[LC-ωPBE-D3(BJ)/SMD//B3LYP-D4] aqueous cleavage of the Si-O bond of Si(OH)3-OAl(OH)3⁻ (a cluster model of a silicate of Al) by water, 3 additional explicit water molecules, pure water, associative mechanism (remark: this method missed its lab check; the change with temperature is unreliable; the metal has fewer neighbors than in many solids, so may react far more easily than its film; the metal may hold too few waters; forms with a further bridge, which can be much lower, were left out): log10 of the Eyring rate per bond in s⁻¹ (80 °C, in pure water) = -4.7, log10 of the Eyring rate per bond in s⁻¹ (160 °C, in pure water) = -3.4
[LC-ωPBE-D3(BJ)/SMD//B3LYP-D4] Si–N bond cleavage in Si(OH)₃-NH₂ (silicon nitride cluster model) via acid hydrolysis with aqueous H₃O⁺, no further explicit waters, etchant at 1 mol/L, associative path (remark: this method missed its lab check; the change with temperature is unreliable; with so few waters the separated reactants lie too high, so the etchant seems too reactive; ωB97M-V's Si-N barriers are far below those from measured etch rates): log10 of the Eyring rate per bond in s⁻¹ (80 °C, 1 mol/L of etchant) = 1.5, log10 of the Eyring rate per bond in s⁻¹ (160 °C, 1 mol/L of etchant) = 3.6
[PBE0-D3(BJ)/SMD//B3LYP-D4] aqueous cleavage of the Si-O bond of Si(OSiH3)2(CH3)-OSiH3 (a cluster model of a low-k organosilicate) by acetic acid, direct reaction in 1 M etchant without forming an adduct, 3 extra explicit solvent waters (remark: this method missed its lab check; the change with temperature is unreliable): log10 of the Eyring rate per bond in s⁻¹ (80 °C, 1 mol/L of etchant) = -2.9
[ωB97M-V/C-PCM//B3LYP-D4] Al-N bond breaking by H₂SO₄(aq) in AlN modeled as an Al(OH)₂(H₂O)-NHAl(OH)₂(H₂O) cluster, 3 extra explicit H2O, [preassociated etchant] = 1 M, via initial coordination of the entering group to the metal (remark: this method missed its lab check; the change with temperature is unreliable; the metal has fewer neighbors than in many solids, so may react far more easily than its film; the metal may hold too few waters; ωB97M-V's barriers on metals are below measured ones; forms with a further bridge, which can be much lower, were left out): log10 of the Eyring rate per bond in s⁻¹ (80 °C, 1 mol/L of preassociated etchant) = -0.8, log10 of the Eyring rate per bond in s⁻¹ (160 °C, 1 mol/L of preassociated etchant) = 2.0